Calculated properties

r²SCAN ΔSCF on r²SCAN+rVV10 geometries predicts that a surface Hf atom (bonded to 6 O, and to As of the adsorbate; 1.1 Å below the adsorbate-free surface's top heavy atom) beside intact adsorbed AsH3 on hydroxylated monoclinic HfO2 (001) facet with 7.6 μ-OH groups per nm² (coverage 0.95 per nm²) (remark: its lab check passed, but had no case like this; its calibration, in a metal, may not carry over; less sure for a transition metal in a compound) has a core-level Hf 4f7/2 binding energy (from the vacuum level of the adsorbate-free surface, calibrated to one measured line) of 21.35 eV.